Calculated properties

According to DFT-HSE06, the TiSi3C4 (11-20) surface (P3m1, #156) (film thickness 7.8 Å) has a calculated lowest direct band-gap energy E_dir of 1.530 eV.

In the lab, bulk CaF2 (fluorite, Fm-3m) shows a smallest direct gap of 11.7 eV (single crystal, Γ15-Γ1 interband transition, above exciton peak, reflection spectra). According to HSE06@PBE, the (111) surface of CaF2 (calcium difluoride) (Fm-3m, #225) (film thickness 12.7 Å) has a calculated lowest direct band-gap energy E_dir of 8.888 eV.